DFT results

CsCl-type PdCu(110) surface, PdCu-terminated, with PdCu beneath by r²SCAN -> work function φ 5.03 eV
C14 TiCr$_{2}$(0001) surface (space group P6$_{3}$/mmc), terminated by a half layer of Cr, with Ti beneath by r²SCAN -> work function φ 3.07 eV
YZn$_{5}$(10-10) surface (space group P6/mmm), terminated by a half layer of Zn, with YZn beneath by r²SCAN -> work function φ 4.06 eV
scandium dodecaboride(100) surface (space group Fm-3m), ScB$_{4}$-terminated, with 4 B beneath by r²SCAN -> work function φ 4.11 eV